First-principles data

zinc-blende AlAs, Ge incorporated on the As sublattice / DD-RSH-CAM (remark: this method missed its lab check) / most positive thermodynamically stable charge state 1 e / lowest stable defect charge state -1 e
MgAl2O4 spinel (Fd-3m), As on O's site / r2SCAN with HSE06 band edges (remark: a further charge may be stable; this method missed its lab check) / most positive thermodynamically stable charge state 3 e / lowest stable defect charge state -1 e
zinc-blende InAs, Pb incorporated on the In sublattice / DD-RSH-CAM (remark: this method missed its lab check) / most positive thermodynamically stable charge state 1 e / lowest stable defect charge state 0.00 e
Si2CN4 (#41), H incorporated on the N sublattice, on the 8b site with 1 C neighbours at a mean 1.21 Å / r2SCAN with HSE06 band edges (remark: a further charge may be stable) / most positive thermodynamically stable charge state 2 e
Si2ON2 (#36), Ti incorporated on the Si sublattice / r2SCAN with HSE06 band edges (remark: this method missed its lab check) / most positive thermodynamically stable charge state 0.00 e / lowest stable defect charge state -3 e
wurtzite GaN (P63mc), Au on Ga's site / DFT-HSE06 / most positive thermodynamically stable charge state 1 e / lowest stable defect charge state -2 e
Al7BN8 (#8), Cl at an interstitial site, an ordered alloy / r2SCAN with HSE06 band edges (remark: a lower state may be missing; the guest may have taken a host atom's site) / most positive thermodynamically stable charge state 3 e
c-BN, Zn at an interstitial site / DFT-HSE06 (remark: a lower state may be missing; a further charge may be stable; this method missed its lab check) / most positive thermodynamically stable charge state 2 e
3C-SiC (F-43m), interstitial H / DD-RSH-CAM (remark: this method missed its lab check) / most positive thermodynamically stable charge state 1 e / lowest stable defect charge state -1 e
hexagonal La2O3 (P-3m1), interstitial N / DFT-HSE06 (remark: a lower state may be missing; a further charge may be stable; this method missed its lab check) / most positive thermodynamically stable charge state 3 e
ZrO2 (P42/nmc), interstitial K / DD-RSH-CAM (remark: a lower state may be missing; the carriers may be the host's own; a further charge may be stable; this method missed its lab check) / most positive thermodynamically stable charge state 1 e / lowest stable defect charge state 0.00 e
zinc-blende ZnSe (#216), Hf incorporated on the Zn sublattice / r2SCAN with HSE06 band edges (remark: a further charge may be stable) / most positive thermodynamically stable charge state 2 e / lowest stable defect charge state 0.00 e
alpha-SnO (P4/nmm), interstitial Cr / DD-RSH-CAM (remark: a lower state may be missing; this method missed its lab check) / most positive thermodynamically stable charge state 1 e / lowest stable defect charge state 0.00 e
diamond cubic Si (#227), F at an interstitial site / r2SCAN with HSE06 band edges (remark: a lower state may be missing) / most positive thermodynamically stable charge state 1 e / lowest stable defect charge state -1 e
ordered Mg0.125Zn0.875Se (#216), Zr incorporated on the Mg sublattice, an ordered alloy / DFT-HSE06 (remark: a further charge may be stable) / most positive thermodynamically stable charge state 2 e / lowest stable defect charge state 0.00 e
ordered Hf0.5Zr0.5O2 (#2), N incorporated on the O sublattice, an ordered alloy, on the 2i site with 1 Hf + 2 Zr + 1 O neighbours at a mean 2.20 Å / DFT-HSE06 (remark: a further charge may be stable; not checked against measurements) / most positive thermodynamically stable charge state 5 e / lowest stable defect charge state -1 e
α-GeTe, Ag at an interstitial site / DD-RSH-CAM (remark: a lower state may be missing; this method missed its lab check) / most positive thermodynamically stable charge state 1 e / lowest stable defect charge state -1 e
rhombohedral LaAlO3 (#167), H at an interstitial site / r2SCAN with HSE06 band edges (remark: a lower state may be missing; a charge may not be stable; a further charge may be stable) / most positive thermodynamically stable charge state 1 e / lowest stable defect charge state -1 e
2H-WS2 (P63/mmc), I on S's site / r2SCAN+rVV10 with HSE06 band edges (remark: this method missed its lab check) / most positive thermodynamically stable charge state 1 e
alpha-Al2O3 (R-3c), interstitial Li / DD-RSH-CAM (remark: a lower state may be missing; this method missed its lab check) / most positive thermodynamically stable charge state 1 e / lowest stable defect charge state 0.00 e
ScAl7N8 (Cm), Cl on N's site, an ordered alloy, on the 2a site with 4 Al neighbours at a mean 1.94 Å / r2SCAN with HSE06 band edges / most positive thermodynamically stable charge state 2 e / lowest stable defect charge state -1 e
alpha-Ga2O3 (R-3c), Sb on Ga's site / DFT-HSE06 (remark: a further charge may be stable) / most positive thermodynamically stable charge state 2 e / lowest stable defect charge state 0.00 e
cubic SrTiO3 (#221), Cr incorporated on the Ti sublattice / r2SCAN with HSE06 band edges (remark: a further charge may be stable; this method missed its lab check) / most positive thermodynamically stable charge state 2 e / lowest stable defect charge state -1 e
Br_S in free-standing monolayer 1T-PtS2 / dielectric-dependent range-separated hybrid r2SCAN / maximum stable defect charge q_max 1 e / lowest thermodynamically stable charge state -1 e